According to r2SCAN, La2PtGa2 intermetallic [C2/m] has a Vzz at the Pt nucleus of 43.1 ×10²¹ V/m² and an EFG asymmetry parameter η at the Pt site of 0.05.

According to r2SCAN, Ca2Pt2Sb (calcium platinum antimonide) [C2/c] has a Vzz at the Pt nucleus of 35.6 ×10²¹ V/m² and an EFG asymmetry parameter η at the Pt site of 0.58.

At the r2SCAN level, NaC2O3N2H3 [P21/m] shows a √⟨u²⟩ per Cartesian component for Na at 0 K of 0.070 angstrom, a √⟨u²⟩ per Cartesian component for C at 0 K of 0.067 angstrom, a √⟨u²⟩ per Cartesian component for O at 0 K of 0.072 angstrom, a √⟨u²⟩ per Cartesian component for N at 0 K of 0.064 angstrom and a √⟨u²⟩ per Cartesian component for H at 0 K of 0.135 angstrom.

At the HSE06 level, cubic CuBr(100) grown on tetragonal InGaAs2(001) [zincblende (100)], coincidence cell 3 (remark: not checked against measurements) shows a valence band lineup (CuBr measured from InGaAs2) of 0.18 eV.

At the r²SCAN with HSE06 band edges level, a barium-on-scandium antisite defect in double perovskite Ba2ScTaO6 (optimal growth conditions for forming the defect) (remark: further charges may be stable) shows a defect formation energy at mid-gap of 2.36 eV.

According to r²SCAN+U, SrMo3O6(PO4)2 [P21/m] (temp. 600 K) has a lattice thermal conductivity along the b axis within a single 100 nm grain of 1.6 W/m-K.

According to r²SCAN with HSE06 band edges, a vanadium substitutional on uranium in PbUO2(SeO3)2 [Pmc21] (optimal growth conditions for forming the defect) (remark: further charges may be stable) has an E_form at the VBM (q = 0) of 1.90 eV and an E_form at the VBM (q = -1) of 3.11 eV.

At the r2SCAN level, MoPt6Zn intermetallic [P4/mmm] shows an antiferromagnetic transition temperature of 109 K and a Weiss constant θ of 164 K.

At the r2SCAN level, Cu2HgSnSe2S2 [Fmm2] shows a √⟨u²⟩ per Cartesian component for Cu at 0 K of 0.055 angstrom, a √⟨u²⟩ per Cartesian component for Hg at 0 K of 0.045 angstrom, a √⟨u²⟩ per Cartesian component for Sn at 0 K of 0.039 angstrom, a √⟨u²⟩ per Cartesian component for Se at 0 K of 0.044 angstrom and a √⟨u²⟩ per Cartesian component for S at 0 K of 0.052 angstrom.

According to HSE06, Cu on In's site in CuInTe2 [I-42d] (remark: further charges may be stable) has a (2−/1−) thermodynamic transition level above the valence band edge of 0.36 eV and a (2−/1−) thermodynamic transition level below the conduction band edge of 0.66 eV.

According to r2SCAN, recoil-free γ-ray resonance absorption by osmium-189 in Rb2Na2OsO6 (rubidium sodium osmium oxide) [C2/m] has an e²qQ for Os of 2.67 mm/s, a Vzz at the Os nucleus of 3.75 ×10²¹ V/m² and an EFG asymmetry parameter η at the Os site of 0.38.

According to r2SCAN, ordered Hf0.5Ti0.5Zn2 [Pmmm] has a lowest magnon propagation speed of 14 km s⁻¹.